Computed values

* Rh7Ti [Fm-3m, cubic], (001)-plane biaxial strain: +1%: WC density of states within about 0.2 eV of the Fermi energy 0.902 states/eV per atom
* IST (In3SbTe2) [Immm, orthorhombic]: OFR2 (remark: doubtful: it includes the strain energy of another functional's geometry) E_form -0.28 eV per atom
* Mo2NbW [Imm2, orthorhombic]: GGA-PBEsol bulk modulus B 266 GPa
* RbNbO3 [R3m]: r²SCAN lowest q = 0 optical phonon frequency ν_opt (minus sign if imaginary) 164.5 1/cm
* GaAlAs2 [Pmm2], on the lattice of GaAlP2: DD-r2SCANH calculated lowest direct bandgap 2.004 eV
* hcp gold, uniaxial strain ∥ [11-20]: +0.5%: DFT-LDA (remark: without LO-TO splitting) highest-frequency Γ mode without LO–TO splitting 162 1/cm
* FeInIrTi [F-43m, cubic]: HSE calculated energy gap 1.09 eV
* AsCsGaH [P3m1, trigonal]: PET-OMat-S (machine-learned potential) (remark: without LO-TO splitting) highest-frequency Γ mode without LO–TO splitting 1533 1/cm